DFT results

Pt2ZrHf2Se10 [Cm] by rev-vdW-DF2 → energy relative to the composition-weighted average of Hf3Pt2Se10 and Zr3Pt2Se10 in their C2/m forms -0.307 meV/atom